DFT results

reaction HfCp(NH)Cl* → HfCp(NH)* + Cl* on Hf/N-terminated HfN(100); r2SCAN+rVV10//rev-vdW-DF2 (remark: the same calculation in rev-vdW-DF2 missed its lab check); activation barrier from the adsorbed reactant 0.67 eV
reaction Ir(MeCp)(cod)* → Ir(cyclo[C(CH2)CHCHCHCH])(cod)* + H* on Ir(211) precovered with 7.7 NH per nm², 1.82 nm² cell, cod: 1,5-cyclooctadiene; r2SCAN+rVV10//rev-vdW-DF2 (remark: the same calculation in rev-vdW-DF2 missed its lab check on clean surfaces' barriers); activation barrier from the adsorbed reactant 1.39 eV; energy of the transition state relative to the gas-phase reactant 0.12 eV
AlHI2* → AlHI* + I* step on Al-terminated D0₂₃-ZrAl3(110); r2SCAN+rVV10//rev-vdW-DF2 (remark: the same calculation in rev-vdW-DF2 missed its lab check); activation barrier from the adsorbed reactant 0.19 eV; energy of the transition state relative to the gas-phase reactant -2.57 eV
the reaction CHCCHCC* → CCCHCC* + H* on Al/Ru-terminated RuAl(110); RPBE//rev-vdW-DF2; activation barrier from the adsorbed reactant 1.00 eV
surface reaction SiF3_ads → SiF2_ads + F_ads on single-crystal Pt(111); rev-vdW-DF2 (remark: this method missed its lab check); activation barrier from the adsorbed reactant 1.73 eV
the reaction MoO2I* → MoOI* + O* on Mo/Si-terminated tetragonal MoSi2(110); r2SCAN+rVV10//rev-vdW-DF2 (remark: the same calculation in rev-vdW-DF2 missed its lab check); activation barrier from the adsorbed reactant 0.38 eV
reaction AlH(iPr-amd)* → Al(iPr-amd)* + H* on Al-terminated Ni2Al3(10-11), iPr-amd: N,N'-diisopropylacetamidinate; optB88-vdW//rev-vdW-DF2 (remark: the same calculation in rev-vdW-DF2 missed its lab check); activation barrier from the adsorbed reactant 0.86 eV
reaction Ta(CH3NCH2)(N(CH3)2)4* → Ta(N(CH3)2)4* + CH3NCH2* on N-terminated ε-TaN(10-11); RPBE//rev-vdW-DF2; activation barrier from the adsorbed reactant 0.14 eV
the reaction CH4* → CH3* + H* on Al-terminated NiAl(100); r2SCAN+rVV10//rev-vdW-DF2 (remark: the same calculation in rev-vdW-DF2 missed its lab check); activation barrier from the adsorbed reactant 0.95 eV; energy of the transition state relative to the gas-phase reactant 0.84 eV
the reaction CH2CHCCH* → CH2CHCC* + H* on Si/Ti-terminated C54-TiSi2(131) (axes a < b < c); RPBE//rev-vdW-DF2; activation barrier from the adsorbed reactant 1.13 eV; energy of the transition state relative to the gas-phase reactant -1.12 eV
the reaction CH2* → CH* + H* on Si/Ti-terminated Ti5Si3(0001); r2SCAN+rVV10//rev-vdW-DF2 (remark: the same calculation in rev-vdW-DF2 missed its lab check; run without spin, with rev-vdW-DF2's change with spin added; the program warned about an electronic state); activation barrier from the adsorbed reactant 0.53 eV
the reaction SiH3CH3* → SiH2CH3* + H* on Si-terminated IrSi(011) (axes b < a < c) precovered with 7.6 Si per nm², 1.57 nm² cell; optB88-vdW//rev-vdW-DF2 (remark: the same calculation in rev-vdW-DF2 missed its lab check on clean surfaces' barriers); activation barrier from the adsorbed reactant 0.29 eV; reverse activation barrier from the separately adsorbed products 1.20 eV; energy of the transition state relative to the gas-phase reactant -0.16 eV